First-principles data

Within r²SCAN+rVV10 with HSE06 band edges, the cubic AlAs(110)/cubic Si(110) interface is found to have a valence band step from Si to AlAs of -0.55 eV. Within r²SCAN+rVV10, P-4m2 Ga2AsP(112) [zincblende (110)] on I-42d ZnGeP2(110), fit 3 (remark: not checked against measurements) is found to have a valence band step from ZnGeP2 to Ga2AsP of 0.17 eV and a conduction band step from ZnGeP2 to Ga2AsP of 0.16 eV. the cubic ZnSe(100)/tetragonal AlGaAs2(001) [zincblende (100)] interface, fit 4 was studied in r²SCAN+rVV10 with dielectric-dependent hybrid r²SCAN band edges (remark: not checked against measurements), where its valence band step from AlGaAs2 to ZnSe equals -0.59 eV and its conduction band step from AlGaAs2 to ZnSe equals 0.31 eV. Within r²SCAN+rVV10 with HSE06 band edges, the tetragonal GdVO4(100)/tetragonal ZnSnSb2(101) interface (remark: 4f levels left out) is found to have a valence band step from ZnSnSb2 to GdVO4 of -4.11 eV and a conduction band step from ZnSnSb2 to GdVO4 of -0.02 eV. the tetragonal ZnGeAs2(110)/cubic ZnSe(110) interface was studied in r²SCAN+rVV10 with dielectric-dependent hybrid r²SCAN band edges (remark: not checked against measurements), where its valence band step from ZnSe to ZnGeAs2 equals 1.22 eV and its conduction band step from ZnSe to ZnGeAs2 equals -0.56 eV. the rhombohedral InGaZnO4(11-20)/cubic Ar(111) interface was studied in r²SCAN+rVV10 with HSE06 band edges, where its valence band step from Ar to InGaZnO4 equals 3.99 eV and its conduction band step from Ar to InGaZnO4 equals -3.43 eV. Within r²SCAN+rVV10 with HSE06 band edges, the orthorhombic RuP2(101)/orthorhombic SiSe2(010) interface is found to have a valence band step from SiSe2 to RuP2 of 1.33 eV and a conduction band step from SiSe2 to RuP2 of -0.28 eV. Within r²SCAN+rVV10 with HSE06 band edges, the orthorhombic Ba2ZnSb2(110)/trigonal CuScS2(11-20) interface is found to have a valence band step from CuScS2 to Ba2ZnSb2 of 1.36 eV and a conduction band step from CuScS2 to Ba2ZnSb2 of 0.13 eV. Within r²SCAN+rVV10 with HSE06 band edges, the hexagonal LiO(11-20)/cubic K3AuO(110) interface is found to have a valence band step from K3AuO to LiO of -1.10 eV and a conduction band step from K3AuO to LiO of 1.86 eV. the trigonal Ac2O3(0001)/trigonal InSiTe3(0001) interface was studied in r²SCAN+rVV10 with HSE06 band edges, where its valence band step from InSiTe3 to Ac2O3 equals -0.36 eV and its conduction band step from InSiTe3 to Ac2O3 equals 3.65 eV. Within r²SCAN+rVV10, the tetragonal CuInSe2(101)/tetragonal AgGaSe2(101) interface (remark: not checked against measurements) is found to have a valence band step from AgGaSe2 to CuInSe2 of 0.55 eV and a conduction band step from AgGaSe2 to CuInSe2 of -0.25 eV. Within r²SCAN+rVV10 with HSE06 band edges, Fm-3m KF(100) on I-42d ZnCN2(110) is found to have a valence band step from ZnCN2 to KF of -1.24 eV and a conduction band step from ZnCN2 to KF of 2.23 eV.